First-principles data

Within r²SCAN+rVV10//rev-vdW-DF2, SiH3SiH2SiH2 adsorbed on Si-terminated NbSi2(10-12) precovered with 9.1 Cl per nm² (1.53 nm² cell) (remark: the same calculation in rev-vdW-DF2 missed its lab check on clean surfaces; the surface itself rearranges; the layer rearranges into a higher form than its reference, and a lower one may exist; the layer has a lower arrangement that the search missed; the search may have missed a lower arrangement of the layer; may include a further rebuilding of the surface) is found to have a formation energy (against SiH4(g) and H2(g)) of -0.82 eV.

Within rev-vdW-DF2, atomic H on Cp-precovered Ru(101̄5) (1.8 Cp/nm²) (1.69 nm² cell) (remark: this method missed its lab check on clean surfaces) is found to have a formation energy (against H2(g)) of -0.64 eV.

Within optB88-vdW//rev-vdW-DF2, CH3C(O)2CHCO adsorbed on Ir(100) (remark: the same calculation in rev-vdW-DF2 missed its lab check) is found to have a formation energy (against CH4(g), H2O(g) and H2(g)) of 3.77 eV.

Within RPBE//rev-vdW-DF2, NH2NH adsorbed on Mo(321) precovered with 5.4 I per nm² (1.11 nm² cell) (remark: the same calculation in rev-vdW-DF2 missed its lab check on clean surfaces; the layer rearranges into a higher form than its reference, and a lower one may exist) is found to have a formation energy (against NH3(g) and H2(g)) of 1.65 eV and a change in adsorption energy from the clean surface (positive if weaker) of 1.11 eV.

Within rev-vdW-DF2, Al(iPr-amd)(C2H5) adsorbed on Al/Cu-terminated η2-CuAl(001) (axes b < c < a) (iPr-amd: N,N'-diisopropylacetamidinate) (remark: this method missed its lab check) is found to have a formation energy (against Al(s), CH4(g), NH3(g) and H2(g)) of 5.12 eV.

CH₃CHCH on the Al-terminated (110) surface of D0₂₃ ZrAl₃ was studied in RPBE//rev-vdW-DF2 (remark: the same calculation in rev-vdW-DF2 missed its lab check), where its formation energy (against CH4(g) and H2(g)) equals 3.01 eV.